Computed values

compound  space group  functional  Drude plasma frequency [eV]  Fermi velocity vF (rms) [×10⁵ m/s]  ρ0 × λ [×10⁻¹⁶ Ω m²]  minimum plasma energy ħω_p [eV]  maximum plasma frequency [eV]  ρλ product along the best axis [×10⁻¹⁶ Ω m²]
Rh3PtGe2  Pmc21  r2SCAN  2.85  2.55  17.2  2.64  3.23  14.5
BaPd3P2  C2/m  r2SCAN  3.24  3.89  20.2  2.06  4.28  12.5
Al2PdRhLa  P4/nmm  r2SCAN  3.84  4.57  16.8  3.01  4.19  13.9
MgCu4Zn8  I4/mmm  r2SCAN  5.04  8.78  18.9  5.02  5.04  18.7
ZnMgCa  P4/nmm  r2SCAN  5.52  7.34  12.4  3.60  6.26  9.73
Rh3Lu5  P63/mcm  r2SCAN  2.55  2.99  26.3  2.46  2.73  22.2
Zn6La2Sr  P6/mmm  r2SCAN  3.49  3.50  16.2  3.04  4.23  11.1
Y6P5F  C2/m  r2SCAN  3.51  6.29  25.7  3.25  3.70  23.6